DFT results

When an In atom (bonded to 5 O; 3.43 Å from the defect) at an O vacancy holding two H (charge +2; as one H on metal and a hydroxyl; the missing O was bonded to 2 In and 2 Zn; nearest metals Zn at 1.7 Å, Zn at 1.9 Å, In at 2.9 Å, In at 3.4 Å and Ga at 3.5 Å) in amorphous InGaZnO4 (cooled at 270 K/ps) is calculated with LAK on r2SCAN geometries (remark: such values missed their lab check, which had only other elements; a learned potential made the glass; includes a lasting rearrangement of the glass; the sign means little, as η is near 1), the ¹¹⁵In C_Q is -224 MHz.